- HKRb2Te (P4/mmm): r²SCAN (remark: without LO-TO splitting) highest Γ-point phonon frequency 700 cm^-1
- A15 IrV3, (111) plane strained biaxially by +3.6%: mTASK near-Fermi-level density of states (DOS, window half-width ≈ 0.2 eV) 0.489 states/eV per atom
- MgZrAg (P4/nmm): GGA-PBEsol bulk modulus K 74 GPa
- AgAuBa2O4 (C2/m), sheared by +1.12% between the [100] and [001] axes: HSE (remark: without LO-TO splitting) highest Γ-point phonon frequency 575 cm^-1
- Hf2N2Se (Immm): r²SCAN orientationally averaged effective hole mass (harmonic average) 0.391 mₑ
- S4SnTe (C2/m): PET-OMAD-S+D3(BJ) (machine-learned potential) cell volume per atom 21.6 Å³/atom
- AgSe3SrY (Cmcm): r²SCAN computed band gap 1.78 eV
- CdHgSe8Zn6 (P-42m): GGA-PBEsol Debye temperature ΘD from the average sound velocity 235.3 K
- GaHf2Sb3 (P-4m2), at 3 GPa: GGA-PBEsol (remark: without LO-TO splitting) highest Γ-point phonon frequency 213 cm^-1
- Ga3In3SSe5 (Cm): HSE06+D3(BJ) electron effective mass m* 0.15 mₑ
- Ba4PBiO (I4mm): RS-DDH computed direct band gap 1.183 eV
- FeNiP (P-62m), sheared by +5.4% between the [11-20] and [0001] axes: r²SCAN mean distance to the closest neighbouring atom 2.251 Å, minimum distance from Ni to its nearest neighbors 2.192 Å, maximum first-shell Ni–neighbour separation r_max 2.326 Å
- Ca3Ga2Sr (P4mm): HSE (remark: doubtful) near-Fermi-level density of states (DOS, window half-width ≈ 0.2 eV) 0.597 states/eV per atom
- Ti2N2S (P-3m1): GGA-PBEsol (remark: without LO-TO splitting) highest Γ-point phonon frequency 618 cm^-1
- AgTi2 (I4/mmm): AM05 (remark: without LO-TO splitting) highest Γ-point phonon frequency 296 cm^-1
- AgAu2Al (Cm): PET-OMAD-S (machine-learned potential) (remark: without LO-TO splitting) highest Γ-point phonon frequency 213 cm^-1